First-principles data

| compound | space group | method | volume [Å³ per atom] |
|---|---|---|---|
| Al2STe2 | I4_1md | AM05 | 34.4 |
| ZrScSb | P4/nmm | PET-OMAD-S (machine-learned potential) | 21.8 |